Within r2SCAN+rVV10, a neutral Ag monovacancy in RbAgHfTe3 (space group Cmcm, #63) is found to have a net moment change per monovacancy (ΔM_vac) of 0.00 Bohr magnetons. ordered W0.5Mo0.5O3(010) surface (space group P21/c, #14) was studied in r2SCAN, where its surface formation energy equals 0.41 J/m^2. Na3MgAlSnO6(10-1) surface (space group C2, #5) was studied in r2SCAN, where its ionisation energy equals 5.08 eV. Within r2SCAN, ScZr2Ge3(103) surface (space group Cmcm, #63) is found to have a workfunction of 4.11 eV.